{"compound": "zinc-blende ZnSe", "space_group": "F-43m, cubic", "system": "tin atom occupying a zinc lattice site (Sn_{Zn}), charge +2, atom: Sn with 4 Se at 2.56 Å, part of the defect", "method": "r²SCAN ΔSCF", "remark": "such values missed their lab check, which had only other elements; less sure, as charge may have moved towards the hole", "Sn 3d core-level binding energy shift relative to substitutional Sn on the Zn site in charge state 0 [eV]": 2.20, "final-state component of the Sn 3d CLS (vs. Sn_Zn with q = 0) [eV]": -0.17}
{"compound": "monoclinic HfO2", "space_group": "P21/c", "system": "Sn on Hf's site next to a vacancy of O, charge -2, on the O site with 3 Hf at 2.04 to 2.14 Å, atom: Sn with 4 O at 2.16 to 2.60 Å, part of the defect", "method": "r²SCAN ΔSCF", "remark": "such values missed their lab check, which had only other elements", "Sn 3d core-level binding energy shift relative to substitutional Sn on the Hf site in charge state 0 [eV]": -3.01, "initial-state component of the Sn 3d XPS chemical shift, referenced to tin substituting for hafnium in the 0 charge state [eV]": -2.38, "final-state component of the Sn 3d CLS (vs. Sn_Hf with q = 0) [eV]": -0.63}
{"compound": "α-SnO", "system": "sodium atom occupying a tin lattice site (Na_{Sn}), charge -1, atom: Sn with 4 O at 2.16 to 2.28 Å, 3.4 Å from the defect", "method": "r²SCAN ΔSCF", "remark": "such values missed their lab check, which had only other elements", "Sn 3d core-electron binding energy shift (ΔCEBE) relative to the pristine lattice [eV]": -0.37, "initial-state Sn 3d binding-energy shift with respect to the pristine crystal [eV]": -0.37, "final-state contribution to the Sn 3d core-level shift relative to the perfect crystal [eV]": 0.00}
{"compound": "diamond-cubic Ge", "system": "bismuth-tin pair (Bi_{Ge}–Sn_{Ge}), at the measured lattice, charge +1, atom: Sn with 3 Ge at 2.57 Å and 1 Bi at 2.81 Å, part of the defect", "method": "r²SCAN ΔSCF", "remark": "such values missed their lab check, which had only other elements; one k-point can split like atoms by about 0.3 eV", "Sn 3d core-level binding energy shift relative to substitutional Sn on the Ge site in charge state 0 [eV]": 0.36, "initial-state component of the Sn 3d XPS chemical shift, referenced to tin substituting for germanium in the 0 charge state [eV]": 0.40, "final-state component of the Sn 3d CLS (vs. Sn_Ge with q = 0) [eV]": -0.04}